Computed values

DFT-r2SCAN predicts that monoclinic Pt3Bi2Se2 [C2/m] has a shear modulus G of 14 GPa and a Young's modulus of 40 GPa.
r2SCAN+rVV10 predicts that tetragonal CdAsP [P4_12_12] has a shear modulus G of 26 GPa and a Young's modulus of 67 GPa.
r2SCAN+rVV10 predicts that tetragonal ZnBeO2 [I-42d] has a shear modulus G of 88 GPa and a Young's modulus of 228 GPa.
DFT-r2SCAN predicts that cubic MgPdTe [F-43m] has a shear modulus G of 24 GPa and a Young's modulus of 66 GPa.
DFT-r2SCAN predicts that NdPt3Al2 [P6/mmm] has a shear modulus G of 87 GPa and a Young's modulus of 221 GPa.
r2SCAN+rVV10 gives CuNbO3F [P-1] a shear modulus G of 46 GPa and a Young's modulus of 120 GPa.
DFT-r2SCAN predicts that monoclinic La2CuAl [P2_1/m] has a shear modulus G of 18 GPa and a Young's modulus of 49 GPa.
DFT-r2SCAN gives Ni3Pt4Zn [I4/mmm] a shear modulus G of 87 GPa and a Young's modulus of 230 GPa.
DFT-r2SCAN gives cubic BaTaO3 [Pm-3m] a shear modulus G of 100 GPa and a Young's modulus of 256 GPa.
r2SCAN+rVV10 predicts that rhombohedral Pd3S4 [R-3m] has a shear modulus G of 31 GPa and a Young's modulus of 81 GPa.
DFT-r2SCAN predicts that Sc3Rh4Cu [R-3m] has a shear modulus G of 53 GPa and a Young's modulus of 142 GPa.
DFT-r2SCAN predicts that tetragonal Sr2CrMoO6 [I4/m] has a shear modulus G of 94 GPa and a Young's modulus of 240 GPa.